First-principles data

When PtRh4Al5 (space group P4/m, no. 83) is calculated with PBEsol, the volume is 13.4 Å3/atom.
We ran vdW-DF2 on Mg2SSe (space group P-4m2) (+1% uniaxial strain along [110]) and found that its volume is 26.3 Å3/atom.